formula & case & method & remark & harmonic frequency [cm^-1] & ω$_{harm}$ (D in place of H) [cm^-1] \\
\hline
Si(100)-(2×1):H,NH$_2$ (one of each per dimer, NH$_2$ at the same end of every dimer in a row) & band of the Si-N stretch of NH bonded to Mo and Si (mixed with the Mo-N stretch of NH bonded to Mo and Si; motion of the slab's own bonds; one mode per cell) at the reacting site after the step N-H* + MoO2Cl2 → N-MoO2Cl* + HCl, A$_{cell}$ = 1.2 nm² & r2SCAN+rVV10 & the product may have lower forms & 589 & 584 \\